DFT results

Compound  Symmetry  Case  expt.  Method  Result
Cs3AcV2O8  P-3m1  -  -  DD-r2SCANH with spin-orbit coupling  computed electronic band gap 6.68 eV
Li$_{2}$MnGeO$_{4}$  #31  -  -  r2SCAN meta-GGA  ΔE$_{f}$ -2.10 eV per atom
Cs$_{2}$HgGeTe$_{4}$  #121  -  -  HSEsol  mean atomic volume 37.4 Å³/atom
Ca$_{2}$TiO$_{4}$  #4  -  -  r2SCAN meta-GGA  ΔE$_{f}$ -3.27 eV per atom
K$_{2}$AgFeI$_{6}$  #14  -  -  r2SCAN+rVV10  largest local moment 3.83 μB; magnetic polarization J 0.00 T; FM stabilisation energy against the most favourable competing order -30 meV per magnetic atom
KNaSiF$_{6}$  #216  -  -  r2SCAN meta-GGA  ΔE$_{f}$ -3.37 eV per atom
CsMnCl$_{4}$  #148  -  -  r2SCAN meta-GGA  computed direct gap E$_{g}$^dir 1.67 eV
TaNTe  #59  -  -  r2SCAN+rVV10  magnetic moment 0.00 μ_B/atom
YCuSn  #194  -  -  r2SCAN meta-GGA  mean atomic volume 21.7 Å³/atom
NaNi$_{2}$O$_{4}$  #11  -  -  r2SCAN+U  density ρ 4.43 g/cm3; decomposition energy (negative if stable) -2 meV per atom
Rb$_{2}$TlIn$_{2}$  #139  -  -  harmonic phonons (PBEsol, with r2SCAN's Born charges)  minimum PBEsol ω$_{opt}$ at Γ (< 0 if imaginary) 11 1/cm; highest Γ-point phonon frequency without LO-TO splitting (PBEsol) 198 1/cm; lowest cell-doubling zone-boundary phonon frequency from PBEsol (imaginary frequencies given as negative) 6 1/cm; PBEsol minimum phonon frequency ω$_{min}$ (negative if imaginary, otherwise set to 0) 0 1/cm; upper edge of the PBEsol phonon spectrum 198 1/cm; PBEsol mean phonon frequency ⟨ω⟩ 68 1/cm
CoCrO(PO$_{4}$)  #15  transition: Néel  -  r2SCAN+U fit to orders, mean field  mean-field T_N from exchange constants fitted to magnetic orderings 122 K
layered LiCoO2  R-3m  -  -  G₀W₀@r2SCAN, before the exciton  computed G0W0 band gap without excitonic effects 2.95 eV
BiMnO$_{3}$  #15  -  saturation moment per atom 0.72 μB (monoclinic perovskite); BiMnO3 (monoclinic perovskite, C2): ordered moment 3.2 μB (for Mn, 20 K, neutron powder diffraction)  r2SCAN+rVV10  largest local moment 3.78 μB; magnetic polarization J 0.78 T; absolute value of the spin polarization at E$_{F}$ 100 %; FM stabilisation energy against the most favourable competing order 52 meV per magnetic atom
BaLaTi2O6  Fm-3m  -  -  r2SCAN meta-GGA  mean atomic volume 12.4 Å³/atom
Fe2CeB2C  I4/mmm, tetragonal  -  -  r2SCAN meta-GGA  shear elastic modulus 77 GPa; E-modulus 195 GPa